First-principles data

| formula | case | method | remark | E_opt(-3 → -4) above E_V of 4H-SiC [eV] | ionic relaxation energy in charge state -4 after a vertical transition from charge state -3 [eV] | E_opt(-4 → -3) above E_V of 4H-SiC [eV] | ionic relaxation energy in charge state -3 after a vertical transition from charge state -4 [eV] | 1D configuration coordinate offset ΔQ, charge states -3/-4 [amu^½ Å] |
|---|---|---|---|---|---|---|---|---|
| a Si vacancy near the interface of nitrided SiO2 on the polar faces of 4H-SiC | 3.8 Å into the 4H-SiC from interface 2, the C face, (000-1), of 4H-SiC against nitrided SiO2, at a site bonded to 4 C | hybrid DFT (HSE06) | one site in one model; one charge is only metastable; this method missed its lab check | 3.94 | 0.51 | 2.97 | 0.45 | 1.0 |